Computed values

Within DFT-PBEsol, the band of the antisymmetric Mo-O stretch of O bonded to Mo (one mode per cell) at the reacting site after the step N-H* + MoO2Cl2 → N-MoO2Cl* + HCl on 2×1-reconstructed (100) face of silicon with each row consisting of identically oriented NH<sub>2</sub>–Si–Si–H dimers (supercell cross-section 1.2 nm²) (remark: not checked against measurements; the product may have lower forms) is found to have an I<sub>IR</sub> per cell (E ⊥ surface) of 29 km/mol. The band of the rock of CH3 bonded to Si (mixed with the antisymmetric Si-C stretch of CH3 bonded to Si; skeletal bend at Si bonded to three C and O; the 2nd highest in wavenumber of 3 such; 8 modes per cell) on α-cristobalite SiO2(101) with 2.4 OSiMe3 and 2.4 OH per nm² (1.6 nm² cell) was studied in DFT-PBEsol (remark: not checked against measurements; one of several forms of this termination), where its I<sub>IR</sub> per cell (E ⊥ surface) equals 6.4 km/mol. The band of the bend of OH bonded to Si (mixed with the bend of NH bonded to two Si; motion of the slab's own bonds; 9 modes per cell) on β-Si<sub>3</sub>N<sub>4</sub>(0001) covered with OH (6.0 nm⁻²) and NH (6.0 nm⁻²) (supercell cross-section 1.5 nm²) was studied in DFT-PBEsol (remark: not checked against measurements; rough, from few k-points), where its integrated IR absorption intensity per cell, summed over both in-plane polarisations equals 530 km/mol. The band of the Al-O stretch of OH bonded to Al (one mode per cell) on saturated AlN(10-10) with one Al–OH bond per topmost Al and one N–H bond per topmost N (supercell cross-section 0.9 nm²) was studied in r2SCAN+rVV10 (remark: not checked against measurements), where its I<sub>IR</sub> per cell (E ⊥ surface) equals 410 km/mol. Within r2SCAN+rVV10, the band of the scissor of CH2 bonded to C and S (one mode per cell) at the reacting site after the step EtSH → SEt* + H* (EtSH dissociates at a bond to H) on pristine Ru(0001) (supercell cross-section 1.0 nm²) (remark: not checked against measurements; the product may have lower forms) is found to have an I<sub>IR</sub> per cell (E ⊥ surface) of 0.8 km/mol. Within DFT-PBEsol, the band of the N-C stretch of CH3 bonded to N (mixed with the C-C stretch of CH3 bonded to C; skeletal bend at Hf bonded to Ge and three N; the lower in wavenumber of 2 such; 3 modes per cell) at the reacting site after the step Ge-H* + Hf(NEtMe)4 → Ge-Hf(NEtMe)3* + HNEtMe on Ge(100)-(2×1) with the dangling bond of each dimer atom saturated by H (supercell cross-section 1.3 nm²) (remark: not checked against measurements; the product may have lower forms; rough, from few k-points) is found to have an integrated IR absorption intensity per cell, summed over both in-plane polarisations of 130 km/mol.